Calculated properties

## Si (Fd3̄m, no. 227), H interstitial at the Lomer dislocation, Burgers vector 1/2⟨110⟩, line along ⟨110⟩, glide plane (001), core structure: 5/7 ring, one defect per 15.4 Å of line
r2SCAN results
remark: not checked against measurements; the crystal between the cell's cores is strongly sheared
transition level above the bulk valence band (+1/-1, in the bulk): 0.56 eV

## GaAs (F-43m), interstitial Ni at the As core of the 90° Shockley partial, Burgers vector 1/6⟨112⟩, line along ⟨110⟩, glide plane (111), core structure: glide set, with the double-period reconstruction, one defect per 16.0 Å of line
r2SCAN results
remark: not checked against measurements; includes the potential of a charged line, which depends on the cell
transition level above the bulk valence band (-1/-3, at the core): 0.56 eV